1. La₂Pt₂CuAuZn₄ (P4̄m2), +1.5% uniaxial deformation along [110]: r²SCAN density of states within about 0.2 eV of the Fermi energy 0.532 states/eV per atom, ΔE vs. the undeformed cell -0.088 meV/atom, uniaxial stress σ (positive in tension) 0.157 GPa
2. Co₃Ni₂ (P4/mmm), +2.25% (110) biaxial strain: PBEsol+DMFT largest persistent d-electron local moment in the paramagnet 1.117 μB, maximum instantaneous local moment of a d shell 1.699 μB, QP mass enhancement 2.547
3. K₂PbCd₂Te₄ (C2/m), -2% uniaxial deformation along [100]: HSE06 maximum first-shell Pb–neighbour separation r_max 3.744 Å, mean strain normal to the load axis 0.340 %
4. Na₂MoOCl₅ (I4mm): PBEsol volume 25.2 Å3/atom
5. SnV4CGe4 (I-4m2): PBEsol formation energy per atom 0.41 eV atom⁻¹
6. GeHf5N8 (F-43m): PBEsol shear modulus (VRH average) 108.5 GPa, polycrystalline Young's modulus (Hill) 280.9 GPa, C11 355.7 GPa, C12 163.7 GPa, C44 117.8 GPa
7. Mg₃Sc₂Co₂ (C2/m), -0.8% uniaxial deformation along [001]: OFR2 density of states within about 0.2 eV of the Fermi energy 0.644 states/eV per atom
8. Hf₅Fe₄Au (P4/mmm): PBEsol volume 15.7 Å3/atom
9. MnCr2Co3 (C2/m), on the lattice of MnPt2Co3: r²SCAN theoretical band gap E_g 0.00 eV
10. UHg₂ (P6/mmm), +3.6% biaxial strain parallel to (0001), zero out-of-plane strain: MACE-MPA-0 (machine-learned potential) ΔE vs. the undeformed cell 30.80 meV/atom, average in-plane stress (σ_xx + σ_yy)/2 (tensile > 0) 5.268 GPa
11. CrMnRh₄Al₂ (P4/mmm): PBEsol lowest ω_opt(Γ) (< 0 if imaginary) 125.6 cm⁻¹
12. Zr6PtSn (Pm-3): r²SCAN+rVV10 formation energy per atom -0.53 eV atom⁻¹
13. Ru2Hf2C3 (C2/m): PBEsol volume 12.2 Å3/atom
14. Ta₄FeIr₃ (I4/mmm): SevenNet-0 (machine-learned potential) C11 247.1 GPa, C12 182.8 GPa, C13 220.9 GPa, C33 329.9 GPa, C44 45.32 GPa
15. SrLaO₄ (C2/m), ordered C2/m structure with 64% unlike-atom pairs: HSE06 density of states within about 0.4 eV of the Fermi energy 0.618 states/eV per atom
16. α-magnesium sesquicarbide, -1% (001) biaxial strain: r²SCAN (remark: doubtful) hole conductivity effective mass (directional harmonic mean) 1.266 m_e